Simulation summary

1. monoclinic Pt3Ni5Ge5Si3 in Cm, neutral V_Ge (site 2 of 4), 32-atom cell, from the pure elements: DFT-PBEsol formation energy 1.81 eV
2. orthorhombic Cd5S2Te3 in Imm2, neutral V_Cd (next to 4 Te), 30-atom cell, from the pure elements: DFT-HSE06 (remark: doubtful: it includes the strain energy of another functional's geometry) formation energy 3.37 eV
3. Sr2PtPd3Si4 in C222, neutral Pd vacancy (4-fold site), 30-atom cell, from the pure elements: DFT-PBEsol formation energy 1.96 eV
4. rhombohedral IGZO in R3m, neutral S_i, 28-atom cell, from the pure elements: DFT-HSE06 (remark: doubtful: it includes the strain energy of another functional's geometry) formation energy 4.36 eV
5. cubic TiRhCuSn in F-43m, neutral Ti_Cu, 32-atom cell, from the pure elements: PET-OMat-S (machine-learned potential) formation energy -0.50 eV
6. trigonal VSnS3Te in P3m1, neutral v_V, 24-atom cell, from the pure elements: PET-OMat-S (machine-learned potential) (remark: doubtful: it includes the strain energy of another functional's geometry) formation energy 2.25 eV
7. cubic V6RhCo in Pm-3, neutral v_Co, 32-atom cell, from the pure elements: DFT-PBEsol formation energy 3.92 eV
8. orthorhombic Ca3ZnO4 in Cmmm, neutral V_Zn, 32-atom cell, from the pure elements: vdW-DF-C09 (remark: doubtful: it includes the strain energy of another functional's geometry) formation energy 5.35 eV
9. tetragonal Fe13Ir3 in P4/mmm, neutral V_Ir (site 2 of 3), 32-atom cell, Ir-rich: r²SCAN+rVV10 (remark: doubtful: it includes the strain energy of another functional's geometry) formation energy 2.95 eV
10. tetragonal Sc5CuZn4 in P4/mmm, neutral V_Sc (site 1 of 3), 40-atom cell, from the pure elements: DFT-PBEsol formation energy 2.14 eV
11. tetragonal ZrMnPt2 in P4/mmm, neutral C_i, 32-atom cell, from the pure elements: MACE-MPA-0 (machine-learned potential) formation energy 1.23 eV
12. tetragonal La8SiGe5 in I-4, neutral N_i, 28-atom cell, from the pure elements: DFT-PBEsol formation energy -1.27 eV
13. triclinic Hf2Zr2SnS10 in P-1, neutral V_S (next to 2 Hf and 1 Zr), 30-atom cell, from the pure elements: BEEF-vdW (remark: doubtful: it includes the strain energy of another functional's geometry) formation energy 2.92 eV
14. tetragonal Hf4NbZn5 in P4/mmm, neutral V_Hf (next to 5 Hf, 1 Nb and 8 Zn), 40-atom cell, from the pure elements: PET-OMAD-S (machine-learned potential) formation energy 1.85 eV
15. rhombohedral In3Se2S2 in R3m, neutral In_i, 28-atom cell, from the pure elements: DFT-HSE06 (remark: doubtful: it includes the strain energy of another functional's geometry) formation energy -0.25 eV
16. rhombohedral Ni6AgS8 in R-3, neutral S_i, 30-atom cell, from the pure elements: r²SCAN+rVV10 (remark: doubtful: it includes the strain energy of another functional's geometry) formation energy 1.24 eV